DFT results

1. C-type dysprosium(III) oxide, W at the Dy position (WDy), lattice site of multiplicity 8 and Wyckoff letter a, bonded to 6 O, bond lengths averaging 2.28 Å: HSE06 hybrid DFT shortest W–O separation, defect charge +3 1.93 Å, displacement of W from the lattice site in charge state +3 0.00 Å, shortest W–O separation, defect charge +2 1.99 Å, displacement of W from the lattice site in charge state +2 0.00 Å, shortest W–O separation, defect charge +1 2.05 Å, displacement of W from the lattice site in charge state +1 0.00 Å
2. H-covered Si(110) with one adatom bound to each topmost Si, etch step (*Si)(*SiH)2SiH + H2O(g) + H2O(g) → (*Si)(*SiH)SiH(OH) + *SiH2 + H2O(g) (H2O breaking the Si-Si chain bond, with a second H2O as the proton's relay), simulation cell of 1.25 nm²: HSE06-D3(BJ)//r2SCAN+rVV10 with a ωB97M-V cluster correction (remark: r2SCAN+rVV10 missed its lab check on barriers; a lower path may exist) activation energy from the adsorbed state 2.08 eV, energy of the transition state with respect to the infinitely separated reactants 1.59 eV, reverse barrier height measured from the adsorbed product state 1.77 eV
3. intact Zn–O bond near the amorphous Al2O3/amorphous InGaZn4O7 interface, 0.1 Å into the amorphous InGaZn4O7 from interface 2, total charge 0, reaction: Zn-O + H2O → Zn-OH + H-O: r2SCAN + transition-state theory with a kT/h prefactor (remark: one path at one site in one model; the bonds that change differ from those named; an end point may not be fully relaxed; more than one step, with one saddle converged; the path dips below its end; not checked against measurements) log10 of the backward rate constant in s⁻¹, including ZPE correction, at 125 °C 2.8, log10 of the backward rate constant in s⁻¹, including ZPE correction, at 400 °C 7.2
4. bare NiAl(110), surface Al atom (bonded to 6 Ni and 4 Al, and to N and Si of the adsorbate; level with the adsorbate-free surface's top heavy atom) beside reacted trisilylamine (split into H7NSi3 (on Al and Ni) and 2 × H (on Ni)), coverage 1.08 per nm²: RPBE ΔSCF on r2SCAN+rVV10 geometries (remark: its lab check passed, but had no case like this; its calibration, in a metal, may not carry over; other products may be lower) Al 2p3/2 core-level binding energy relative to EF (calibrated against one experimental peak) 73.07 eV
5. amorphous phase of Si2N2O, reaction Si-N + H2O → Si-OH + H-N of one molecule with one Si-N bond, one bond chosen for a low-lying TS, d(Si–N) = 1.88 Å, ∠Si–N–Si = 89° and 156° from this bond, 4 N on the attacked Si, 3 Si on the leaving N: transition-state theory on r2SCAN+rVV10 (remark: not checked against measurements; a learned potential made the glass; other bonds change too; may be several orders of magnitude too high; rough, as the saddle's unstable mode wasn't resolved; no tunnelling or back reaction) log10 of the rate constant in s⁻¹ from the pre-reaction complex at 25 °C 10.6, base-10 logarithm of the per-bond reaction rate in s⁻¹ under equilibrium with the gas phase (p = 1 bar, T = 25 °C) 3.0
6. gaseous PdMe2(PMe3)2: PBE0-D3(BJ) d(Pd-C), centre to ligand 2.091 Å, d(Pd-P), centre to ligand 2.291 Å, IAO charge on the central Pd 0.35 e, q_Bader(Pd), central atom 0.12 e
7. the gas-phase reaction SnH3(tBu) → SnH4 + Me2C=CH2: transition-state theory on CCSD(T)//PBE0-D3(BJ) (remark: not checked against measurements) base-10 logarithm of the high-pressure limiting rate constant (in s⁻¹) at 200 °C -24.9, base-10 logarithm of the high-pressure limiting rate constant (in s⁻¹) at 300 °C -18.2, base-10 logarithm of the high-pressure limiting rate constant (in s⁻¹) at 400 °C -13.4
8. cluster of 6 Cu atoms on W(110), non-reacted adsorption configuration: RPBE (remark: the same calculation in r2SCAN+rVV10 missed its lab check) energy of the heaped or upright form less the flat-lying form 0.87 eV
9. gas-phase reaction Pb(OH) → Pb + OH: PBE0-D3(BJ) initial-state Pb-O bond length for the ligand that is lost 2.089 Å, sum of Wiberg-Mayer bond orders to the leaving ligand 0.92, compliance-based force constant of the bond that breaks 252 N/m, q_Bader(LG), reactant (LG = leaving group) -0.61 e, electronic dissociation energy to frozen fragments 337 kJ mol⁻¹
10. amorphous InGaZnO4 (cooled at 270 K/ps), O atom (neighbours Ga at 1.82 Å (which has 4 O), In at 2.02 Å (5 O), Zn at 2.05 Å (4 O); 2.55 Å from the defect) at interstitial H (charge -1; as H on metal; nearest metals Zn at 1.7 Å, In at 2.0 Å, Zn at 2.1 Å, Ga at 2.7 Å and Ga at 3.4 Å): HSE06 ΔSCF on r2SCAN geometries (remark: not checked against measurements; a learned potential made the glass; usually not the lowest form at this charge; without the cell's charged background, about 0.2 eV higher per unit of positive charge) O 1s chemical shift in binding energy, referenced to the average of all O sites in the defect-free film -0.09 eV
11. 4H-SiC (space group P63mc), vacancy of Si, 4H polytype, charge -3, spin 1/2, on the quasi-cubic site of Si, about Cs symmetry, nucleus: Si with 4 C at 1.84 to 1.90 Å, 1.84 Å from the atom with the most spin: DD-PBE0 on HSE06 geometries (remark: the isotropic part lacks core polarization) isotropic ²⁹Si hyperfine parameter A_iso 27.3 MHz, axial component b of the ²⁹Si hyperfine tensor (A∥ = a + 2b) 0.83 MHz
12. elementary step WF6* + SiH3* → WF5* + SiH3F* on Si-terminated tetragonal WSi2(112): RPBE//rev-vdW-DF2 (remark: only an estimate, as no saddle converged) activation barrier with respect to the separately adsorbed reactants 0.69 eV
13. amorphous InZnO_x (In/Zn = 5/1), O atom (bonded to 3 In at 2.10 to 2.17 Å), defect-free quenched configuration #2: r2SCAN meta-GGA (remark: such values missed their lab check; a learned potential made the glass) C_Q(¹⁷O) 6.03 MHz, electric field gradient asymmetry parameter 0.08
14. reaction CH3C(O)OOH + SiF3(SiH3) → CH3COOH + SiF3(OSiH3) in aqueous solution, undissociated solutes at 1 mol L⁻¹ in pure water, no explicit solvent molecules: r2SCAN-D4/SMD//B3LYP-D4 (remark: checked against only a few measurements) free energy of reaction ΔGr (T = 25 °C) -520.2 kJ mol⁻¹
15. (100)-oriented Si0.5Ge0.5 in the 2×1 dimer reconstruction with one chemisorbed H at every dimer atom, O atom (in O2; bonded to O, and to Si of the surface; one of 2 alike) of reacted O2 (inserted into a surface Si-Si bond), adsorbed at a surface density of 0.82 × 10¹⁴ per cm²: r2SCAN on r2SCAN+rVV10 geometries (remark: one random arrangement of the alloy; other products may be lower; less sure, as electrons probably drifted into a level that the hole pulls down) net Bader charge of the core-ionized oxygen atom, core-hole charge included -0.56 e, Bader electrons gained by the adsorbate upon core-hole creation (overestimates the charge transfer) 0.62
16. fluorine substituted on the oxygen site at the 180° domain wall on (010) in ferroelectric Pca2_1 Hf0.5Zr0.5O2, wall: locally Pbca with tetragonal pattern reversed and polar layers in register, cation order: alternating planes along c, charge: +1, defect position: (0.25, 0.25, 0.25) in nonpolar parent cell, site: O (CN 4), wall area per defect: 53 Å², wall motion: O crosses cation plane: r2SCAN on r2SCAN+rVV10 geometries (remark: not checked against measurements; uncorrected for its images' field, which can attract the wall) energy barrier for the domain wall to step through the defect in the easier direction 0.865 eV, activation energy of the single wall step that crosses the defect, taken in the harder direction 0.901 eV, highest overall energy barrier for domain-wall motion past the defect in the easier direction 0.904 eV, highest overall energy barrier for domain-wall motion past the defect in the harder direction 0.919 eV
17. SiH3(NMe2) adsorbed on diamond(100)-(2×1), with one H on each dimer atom, molecular adsorbate, areal density 0.99 nm⁻²: r2SCAN+rVV10 (remark: not checked against measurements) adsorption energy (negative if bound) -0.41 eV
18. gas-phase reaction GaH3(NH2Me) → GaH3 + MeNH2: r2SCAN-D4//PBE0-D3(BJ) (remark: this method missed its lab check) DH_298 (bond dissociation enthalpy) 103.5 kJ mol⁻¹
19. polar orthorhombic (Pca21) ZrO2 with Ge on 6.25% of the cation sites, polar-phase (001) in-plane lattice, ε∥ = -2%, this phase in its lowest-energy epitaxial orientation, single quasirandom Zr30Ge2O64 supercell: HSE06 on r2SCAN+rVV10 geometries (remark: not checked against measurements) energy referenced to the polar Pca21 film -8.4 meV per formula unit
20. gaseous P(OH), name: hydroxophosphorus: CCSD(T)//ωB97X-D3(BJ) (remark: not checked against measurements) vertical ionization potential 8.64 eV, first adiabatic ionization energy 8.44 eV, EA_v 0.45 eV, adiabatic electron affinity 0.58 eV, vertical detachment energy of the anion 0.69 eV
21. reaction Pt(CH3)2(CO)2(g) + 1/3 Si3H8(g) → PtSi(s) + 2 CO(g) + 4/3 H2(g) + 2 CH3(g): optB88-vdW//rev-vdW-DF2 (remark: this method missed its lab check, putting depositions too far uphill) electronic contribution to the reaction energy 2.60 eV, free energy change of the reaction at 200 °C, 1 bar of each gas -0.20 eV, free energy change of the reaction at 300 °C, 1 bar of each gas -0.71 eV, free energy change of the reaction at 400 °C, 1 bar of each gas -1.21 eV
22. clean Cu(111) surface, one impact of a neutral 25 eV Ar atom, incident along the normal, on a line that passes 1.39 Å from Cu at the top and 1.43 Å from Cu at the top, slab at 0 K, at the moment of the greatest force on the projectile: r2SCAN molecular dynamics (remark: one trajectory, not a mean) F_projectile 24.1 eV/Å, projectile distance to the closest copper atom 1.66 Å, height of the topmost host atom minus that of the projectile -0.76 Å, kinetic energy carried by the projectile 9.96 eV
23. Bi_ad on free-standing ML 2H-MoS2: rev-vdW-DF2 stable defect charge q (EF = midgap) 0.00 e
24. gas-phase dissociation Pt(cod)⁻ → Pt⁻ + cod, cod: 1,5-cyclooctadiene: ωB97M-V//ωB97X-D3(BJ) (remark: not checked against measurements) 0 K dissociation energy 1.09 eV
25. HZO (HfZrO4) (space group Cmmm), Sb at the Zr position (SbZr), Δμi = 0 for all elements, relative to the elemental phases: HSE06 hybrid DFT (remark: a hybrid suits this metal reservoir poorly; not checked against measurements) defect formation enthalpy with the Fermi energy at midgap 6.57 eV, q minimizing the formation energy E_f(q) at EF = Eg/2 above the VBM 1 e, formation energy at the VBM for charge state +1 3.91 eV, formation energy at the VBM for charge state -1 10.95 eV
26. CH2CHCHC* → CHCHCHC* + H* on Rh(111): optB88-vdW//rev-vdW-DF2 (remark: not checked against measurements) ΔrE for separately adsorbed species 0.13 eV
27. CuHf5Sb3 (space group P63/mcm), r²SCAN geometry: r2SCAN+SOC G/A (ballistic) across (0001) 0.442 ×10¹⁵ S/m², G/A (ballistic) across (10-10) 0.217 ×10¹⁵ S/m², G/A (ballistic) across (11-20) 0.222 ×10¹⁵ S/m², G/A (ballistic) across (10-11) 0.378 ×10¹⁵ S/m²
28. gas-phase reaction Ag(dmamp) → Ag + dmamp, dmamp: 1-dimethylamino-2-methyl-2-propoxo: ωB97M(2)//PBE0-D3(BJ) (remark: not checked against measurements) DH_298 (bond dissociation enthalpy) 228.4 kJ mol⁻¹
29. gallium antimonide-I, Si at the Ga position (SiGa), charge state +1: HSE06 hybrid DFT diagonal element of the isotropic on-site force-constant matrix of Si 10.3 eV/Å²
30. single Cu atom on freestanding 1H-WSe2 monolayer with two adjacent Se vacancies in the top Se layer, adsorbed from below: r2SCAN+rVV10 (remark: this method missed its lab check) height relative to the layer mid-plane (negative below) -2.77 Å
31. (11-21)[1-100] STGB in hcp Re: PBEsol + Landauer transport (remark: the same calculation in r2SCAN missed its lab check) specific resistance 0.920 fΩ m², mean electron reflection probability 52.2 %, Landauer conductance per unit area 0.5674 ×10¹⁵ S/m²
32. amorphous GaZnO_x (Ga/Zn = 1/1), O atom (bonded to 1 Ga and 3 Zn; 3.48 Å from the defect) at interstitial H (charge +1; as a hydroxyl; nearest metals Ga at 2.4 Å, Ga at 2.6 Å, Zn at 2.6 Å, Zn at 2.6 Å and Zn at 2.6 Å): LAK on r2SCAN geometries (remark: such values missed their lab check; a learned potential made the glass; includes a lasting rearrangement of the glass) C_Q(¹⁷O) -2.50 MHz